Calculated properties

* a-Al2O3 slab with 7.2 surface OH per nm², reaction C6H13S* + H* → HexSH at a full inhibitor layer of hexanethiol (bound by HexSH + OH* → C6H13S* + H2O; 4.5 per nm²), surface cell area 1.11 nm²: transition-state theory on r2SCAN+rVV10 (remark: this method missed its lab check on layers' densities and losses; one patch of a glass that a learned potential made; the slab has a lower form) Arrhenius E_a of the forward reaction at 250 °C 0.96 eV, log10(A/s⁻¹) for the forward reaction at 250 °C 13.4, log10 of the first-order rate constant of the forward reaction in s⁻¹ at 250 °C 4.1, log10 of the rate constant of the reverse reaction in s⁻¹ at 250 °C 6.1, E_a for desorption of the gaseous product (Arrhenius, 250 °C) 1.33 eV, log10(ν_des / s⁻¹) of the gaseous product at 250 °C 19.3